formula & space group & case & functional & mean outward relaxation of the nearest neighbours around the defect [Å] & displacement d$_{max}$ of the most displaced host atom [Å] \\
\hline
NbMo3S4Se4 & Pm & neutral S vacancy (site 1 of 4), 24-atom cell & r2SCAN+D3(BJ) & -0.093 & 0.114 \\
MgZn$_2$O$_3$ (magnesium zinc oxide) & #156 & $\mathrm{Va_{O}}$[0] (site 5 of 6), 36-atom simulation cell & DFT (PBEsol) & -0.216 & 0.316 \\